DFT results

Calculations on GdMoO5 [P21/c] with DFT (r2SCAN) yield a formation energy of -2.60 eV per atom.
With DFT (r2SCAN), we obtain for Fe5OsAl2 [P-4m2] a volume of 12.4 Å³ per atom.
Calculations on FeCoAg2 [P4/nmm] with DFT (r2SCAN) yield a density of 9.59 g/cm³, an energy above competing phases of 38 meV/atom, a cohesive energy of 3.85 eV/atom and a states at Fermi level of 0.32 per eV per atom.
With r²SCAN+U, we obtain for Zn2Mn3O8 [P4332] a shear modulus of 60 GPa and a Young's modulus of 161 GPa.
Calculations on La8Fe4Ti4SiAs3N12 [P4mm] with DFT (r2SCAN) yield a shear modulus of 66 GPa and a Young's modulus of 166 GPa.
With r²SCAN+U, we obtain for Fe2W2O9 [Cmc21] a gain of a spin spiral over the lowest collinear order of 11.0 meV per magnetic atom and an angle from collinear of the spiral's nearest spins that turn of 76 °.
With hybrid DFT (HSE06), we obtain for NaLaTc2O6 [Pmc21] a volume of 11.9 Å³ per atom.
Calculations on Al2VO4 [P-3m1] with r²SCAN+U yield a magnetic moment of 0.00 μB per atom.
With DFT (r2SCAN), we obtain for LiLaO2 [P4/mmm] a volume of 12.9 Å³ per atom.
With r²SCAN+rVV10, we obtain for SbI2Cl [P21] a shear modulus of 5 GPa and a Young's modulus of 13 GPa.
Calculations on RhO2 [P-3m1] with DFT (r2SCAN) (remark: the magnetic order is undecided) yield a magnetic moment of 0.00 μB per atom.
Calculations on CoIrO3 [P-1] with r²SCAN+U yield a density of 8.59 g/cm³ and an energy above competing phases of 135 meV/atom.